First-principles data

Formula; Symmetry; Case; Method; Remark; Isotropic ³¹P hyperfine coupling a [MHz]; Axial ³¹P hyperfine coupling b (A∥ = a + 2b) [MHz]
zinc-blende indium phosphide; F-43m; H–vacancy complex (H(i)–V(In)), charge -1, spin 1/2, about Cs symmetry, nucleus: P with 4 In at 2.56 to 2.57 Å, 4.06 Å from the atom with the most spin, mean of 2 alike; r2SCAN on HSE06 geometries; the isotropic part lacks core polarization; 39.6; 16.9
cubic gallium phosphide; -; Cu-for-Ga substitution (Cu(Ga)), charge -1, spin 1/2, about C1 symmetry, nucleus: P with 1 Cu at 2.29 Å and 3 Ga at 2.33 to 2.36 Å, 2.29 Å from the atom with the most spin; DFT-HSE06; the isotropic part lacks core polarization; 117; 39.8